Calculated properties

compound & space group & system & functional & remark & result \\
\hline
monoclinic ZnNiGaO$_4$ & C2/c, No. 15 & - & r2SCAN+U & - & vibrational free energy (50 K) 70 meV/atom; vibrational free energy (100 K) 69 meV/atom; vibrational free energy (200 K) 62 meV/atom; vibrational free energy (298 K) 48 meV/atom; vibrational free energy (600 K) -29 meV/atom; vibrational free energy (1000 K) -188 meV/atom \\
trigonal CsTl$_2$Sb$_2$Cl$_9$ & P-3m1, No. 164 & - & r2SCAN+rVV10 & has imaginary modes; without LO-TO splitting & highest zone-center phonon frequency 305 cm-1 \\
tetragonal Ag$_2$TeF$_6$ & P4$_2$/mnm, No. 136 & n-type carriers & HSE06+SOC & - & Seebeck coefficient at 300 K (doping 1e+18 per cm³) -691 μV/K; Seebeck coefficient at 300 K (doping 1e+19 per cm³) -492 μV/K; Seebeck coefficient at 300 K (doping 1e+20 per cm³) -295 μV/K; Seebeck coefficient at 300 K (doping 1e+21 per cm³) -106 μV/K \\
cubic lutetium nitride & Fm-3m, No. 225 & - & r²SCAN & - & mean on site force constant (Lu) 224 N/m; mean on site force constant (N) 169 N/m \\